DFT results

Within LAK on r²SCAN geometries, an O atom (bonded to 3 In; 2.67 Å from the defect) at an O vacancy holding one H (charge +1; as H on metal; the missing O was bonded to 1 In, 1 Ga and 2 Zn; nearest metals Ga at 2.0 Å, Zn at 2.2 Å, Zn at 2.4 Å, In at 3.0 Å and Ga at 3.1 Å) in amorphous InGaZnO4 (remark: such values missed their lab check; a learned potential made the glass) is found to have a C_Q (e²qQ/h) of ¹⁷O of 4.44 MHz.